Rh₂NiFe₇Ta₂ (Pm, no. 6), far pair / r²SCAN (remark: doubtful) / interaction energy of the pair (negative for attraction) -0.057 eV
NiZr₆Si₅ (Amm2, no. 38), middle pair / PET-OMat-S (machine-learned potential) / interaction energy of the pair (negative for attraction) 0.389 eV
Al₁₁Co₇Ge (P-1, no. 2), far pair / PET-OMAD-S (machine-learned potential) / interaction energy of the pair (negative for attraction) 0.030 eV
Pb8Sn4S9BrSe2 (P1), middle pair / MACE-MPA-0 (machine-learned potential) (remark: doubtful: it includes the strain energy of another functional's geometry) / interaction energy of the pair (negative for attraction) 0.198 eV
Hg₂Cd₄Mg₂AsTe₇ (P1, no. 1), far pair / r²SCAN+D3(BJ)-ATM+SOC (remark: doubtful: it includes the strain energy of another functional's geometry) / interaction energy of the pair (negative for attraction) 0.038 eV
CdAl₇In₆Mg₂Sr₄ (Amm2, no. 38), middle pair / r²SCAN (remark: doubtful) / interaction energy of the pair (negative for attraction) 0.119 eV
Sc₉SbGe₆ (P1, no. 1), middle pair / PET-OMat-S (machine-learned potential) / interaction energy of the pair (negative for attraction) -0.574 eV
Al₁₉MgMo₄ (C2, no. 5), far pair / HSE (remark: doubtful: it includes the strain energy of another functional's geometry) / interaction energy of the pair (negative for attraction) 0.104 eV
Sn₆Ti₃S₆P₂Se₁₀ (Cm, no. 8), far pair / PET-MAD-S 1.6 (machine-learned potential) (remark: doubtful: it includes the strain energy of another functional's geometry) / interaction energy of the pair (negative for attraction) -0.444 eV
ZnHg₇AsTe₇ (Cm, no. 8), middle pair / r²SCAN (remark: doubtful: the reference from which the result counts may be unsound) / interaction energy of the pair (negative for attraction) 0.128 eV
Ni₂Pd₂ScY₁₁ (Pm, no. 6), far pair / MACE-MPA-0 (machine-learned potential) / interaction energy of the pair (negative for attraction) -0.084 eV
Y₂K₄Sb₂Se₇I (Cm, no. 8), close pair / HSE (remark: doubtful: it includes the strain energy of another functional's geometry) / interaction energy of the pair (negative for attraction) -0.507 eV
Zr₆N₇Br (P1, no. 1), close pair / GGA-PBEsol (remark: doubtful: the cells may differ in a second way, such as a distortion that only some of them made, so their differences needn't come from the stated change) / interaction energy of the pair (negative for attraction) -6.644 eV
Au₃Pd₂₂Cu₂Y₉ (P1, no. 1), close pair / HSE (remark: doubtful: it includes the strain energy of another functional's geometry) / interaction energy of the pair (negative for attraction) 0.084 eV
SnCd₆Si₅P₉As₃ (P1, no. 1), close pair / SevenNet-0 (machine-learned potential) / interaction energy of the pair (negative for attraction) 0.014 eV
Nb₇TaC₄ (P-1, no. 2), far pair / r²SCAN+SOC (remark: doubtful: it includes the strain energy of another functional's geometry) / interaction energy of the pair (negative for attraction) 0.000 eV
Nb₂PbLi₅O₈ (P2, no. 3), close pair / SevenNet-0 (machine-learned potential) (remark: doubtful: a label or description may not fit the structure that was computed) / interaction energy of the pair (negative for attraction) -0.739 eV
Ta₉As₂Te₁₆ (P1, no. 1), far pair / r²SCAN+rVV10+SOC (remark: doubtful: it includes the strain energy of another functional's geometry) / interaction energy of the pair (negative for attraction) 0.110 eV
Sn₂Au₉W (P1, no. 1), close pair / PET-OMAD-S (machine-learned potential) / interaction energy of the pair (negative for attraction) -1.308 eV
Sn₂Hf₂Ge₄SO₁₅ (Cm, no. 8), close pair / r²SCAN (remark: doubtful: it includes the strain energy of another functional's geometry) / interaction energy of the pair (negative for attraction) -0.883 eV
InGa5AlSb7 (Cm), far pair / PET-OMAD-S (machine-learned potential) / interaction energy of the pair (negative for attraction) -0.016 eV
Zn₇AlSc₂Ca₂ (Pm, no. 6), far pair / MS-PBEl (remark: doubtful: it includes the strain energy of another functional's geometry) / interaction energy of the pair (negative for attraction) 0.001 eV
Mo₁₀B₅C (F222, no. 22), far pair / PET-OMat-S (machine-learned potential) (remark: doubtful: the cell, or its vacuum, may be too small for this result) / interaction energy of the pair (negative for attraction) -0.037 eV
Mo₂Ta₂Si₂BC₅ (P3m1, no. 156), far pair / r²SCAN (remark: doubtful: the cells may differ in a second way, such as a distortion that only some of them made, so their differences needn't come from the stated change) / interaction energy of the pair (negative for attraction) 0.264 eV
W3AgRh8 (P1), close pair / HSE (remark: doubtful: it includes the strain energy of another functional's geometry) / interaction energy of the pair (negative for attraction) -0.123 eV
Cd₂Al₁₀Ag₃Au₉Sr₆ (P2, no. 3), close pair / GGA-PBEsol (remark: doubtful) / interaction energy of the pair (negative for attraction) 0.072 eV
LuY₇AsP₃Te₄ (C2/m, no. 12), far pair / r²SCAN (remark: doubtful: the cell, or its vacuum, may be too small for this result) / interaction energy of the pair (negative for attraction) 0.022 eV
Ca2Co4Ga5Ge (Cm), close pair / HSE (remark: doubtful: it includes the strain energy of another functional's geometry) / interaction energy of the pair (negative for attraction) -0.052 eV
Zn₃Zr₁₆Hf₂N₃ (P-1, no. 2), far pair / MACE-MPA-0 (machine-learned potential) / interaction energy of the pair (negative for attraction) 0.014 eV
Al₇Ga₇O₁₂F₂ (P-1, no. 2), middle pair / r²SCAN+SOC (remark: doubtful: it includes the strain energy of another functional's geometry) / interaction energy of the pair (negative for attraction) -0.155 eV
Mg5PbGe6O18 (C2/c), far pair / r²SCAN / interaction energy of the pair (negative for attraction) -0.420 eV
Cu5SbAs2Se8 (P1), close pair / DFT-LDA (remark: doubtful: it includes the strain energy of another functional's geometry) / interaction energy of the pair (negative for attraction) -0.781 eV